Simulation summary

## orthorhombic Ga$_{2}$Al$_{2}$AsP$_{3}$ (space group Fmm2), +2% uniaxial strain along [010]
PBE results
calculated energy gap: 1.30 eV

## hexagonal InBNAs (space group P$\bar{6}$m2)
PBE+D3(BJ) results
calculated energy gap: 0.59 eV

## Al2B4N5Sb (space group Cm)
LDA results
calculated energy gap: 0.00 eV

## CsTlPb2F6 (space group R3), -0.5% biaxial strain in the (0001) plane
PBE results
calculated energy gap: 3.44 eV